Simulation summary

We ran r2SCAN+rVV10 on a 5-atom Fe cluster on bare RuO2(110) (unreacted with the surface) (remark: this method missed its lab check; rests on an intact structure that is metastable against reacting with the surface; the slab's magnetism may be an artefact) and found that its energy change on going from the flat-lying to the heaped or upright form is 0.27 eV. When an isolated Mo adatom on monolayer WS2 under 1.5% biaxial tensile strain is calculated with rev-vdW-DF2 (remark: the same calculation in r2SCAN+rVV10 missed its lab check on metal adatoms; the adatom is metastable, as it's lower once it enters or rearranges the surface; functionals disagree on its spin), the adsorption energy referenced to the isolated gas-phase atom (negative if bound) is -1.307 eV. We ran B3LYP-D4/C-PCM with 12 explicit outer waters on the monoanion [MoO2(C4H4O5)(OH)(H2O)]⁻ in water solution (octahedral, singlet, ligand bound by 1 alcohol O and 1 carboxyl O, protonated at carboxyl O; ligand, in any protonation state: L-malate) and found that its number of solute–outer water hydrogen bonds with the solute as acceptor is 7. When a Ga atom (bonded to 4 O; 3.40 Å from the defect) at an O vacancy holding two H (charge +2; as one H on metal and a hydroxyl; the missing O was bonded to 2 In and 1 Ga; nearest metals In at 2.0 Å, In at 2.1 Å, Ga at 2.8 Å, Ga at 3.0 Å and Ga at 3.4 Å) in non-crystalline In–Ga–Zn oxide with [In]:[Ga]:[Zn] = 3:2:1 is calculated with HSE06 on r2SCAN geometries (remark: such values missed their lab check; a learned potential made the glass), the ⁷¹Ga C_Q is 20.8 MHz. We ran r²SCAN on an extra O atom in amorphous ZrB2 (in one cell, at the highest saddle of the easiest endless path, with nearby atoms B 1.43, Zr 2.06, Zr 2.08 Å away, without zero-point energy) (remark: not checked against measurements; for H in metallic glasses such barriers are mostly above the measured ones; a learned potential made the glass) and found that its permeation activation energy (per atom, referenced to gas-phase triplet O2) is -1.70 eV and its diffusion energy barrier is 2.71 eV. We ran RPBE-D3//r2SCAN+rVV10 on TaCl5 adsorbed on hydroxylated wurtzite ZnO(0001), with 5.6 bridging OH per nm² (coverage 0.92 per nm², intact) (remark: not checked against measurements; the slab has an unscreened polarization field; at best metastable, as a reacted form is lower in r2SCAN+rVV10; a bond of the surface opens) and found that its energy of adsorption, negative when adsorption is favorable is -3.80 eV. We ran LC-ωPBE-D3(BJ)/SMD//B3LYP-D4 on the aqueous reaction H2O2 + Ge(GeH3)3(OGeH3) → Ge(OOH)(GeH3)3 + GeH3(OH) (undissociated molecules at 1 mol/L in pure water, no explicit solvent) (remark: checked against only a few measurements) and found that its ΔG_rxn at 25 °C is 2.5 kJ/mol. We ran r2SCAN+rVV10 on (Sr, Zr)-codoped w-GaN with Sr on 4.17% and Zr on 4.17% of cation sites (stress-free, one Ga44Sr2Zr2N48 SQS, most favourable unconstrained ferroelectric reversal path identified in a cell of 48 f.u.) (remark: not checked against measurements) and found that its polarization switching barrier is 103.0 meV per formula unit. When an ordered monolayer of the thiol C6H6S (R-SH → RS* + H*, R = phenyl, H* on a surface anion) on bare β-Ga2O3(010) (1.46 molecules per nm², 1 per cell) is calculated with rev-vdW-DF2 (remark: this kind of calculation missed its lab check), the monolayer thickness d between the uppermost atoms of the uncoated substrate and of the molecules, neglecting H is 4.1 Å. We ran rev-vdW-DF2//r2SCAN+rVV10 on the reaction AlMe2* → AlMe* + Me* (further dissociation; following AlMe3 → AlMe2* + Me*; the grafted Al is bonded to one N of the surface) on bare TiN(100) (1.16 nm² cell) (remark: not checked against measurements; its electronic state is in doubt; the saddle may be that of another motion) and found that its Ea is 1.26 eV and its reverse activation barrier Ea(rev) is 0.35 eV. When an O atom (bonded to 3 In and 1 Zn; 3.00 Å from the defect) at an O vacancy (charge +2; the missing O was bonded to 4 Zn; nearest metals Zn at 1.9 Å, Zn at 2.2 Å, Zn at 2.4 Å, Zn at 2.7 Å and Zn at 2.9 Å) in non-crystalline In–Ga–Zn oxide with [In]:[Ga]:[Zn] = 1:1:2 is calculated with LAK on r2SCAN geometries (remark: such values missed their lab check; a learned potential made the glass), the electric quadrupole coupling constant C_Q of the O-17 nucleus is 0.85 MHz. We ran PBEsol on HSE06 geometries on Cu at a substitutional site in germanium-I (at the measured lattice, charge -1, spin 1, about C3v symmetry, nucleus: Ge with 4 Ge at 2.45 Å, 6.2 Å from the atom with the most spin, mean of 3 alike) (remark: the ground state is unsure; probably depends on the cell's size; sensitive to the k-mesh; the isotropic part lacks core polarization) and found that its isotropic ⁷³Ge hyperfine constant is -1.55 MHz and its ⁷³Ge axial hyperfine parameter b (defined by A∥ = a + 2b) is -0.52 MHz.